Within r²SCAN, the (11-20) Hf2CSi surface [P63/mmc] (4.9 Å slab) is found to have a nearest-neighbor distance averaged over all atoms of 2.238 angstrom, a z_max − z_min of the slab's atomic positions of 3.240 angstrom and a minimum distance between any two atoms of 2.111 angstrom.
Within PET-OMat-S+D3(BJ) (machine-learned potential), In_i^{0} in ordered In0.5GaAl0.5S3 [C2/c] (relative to the pure elements, supercell of 40 atoms) is found to have a formation enthalpy of 1.97 eV.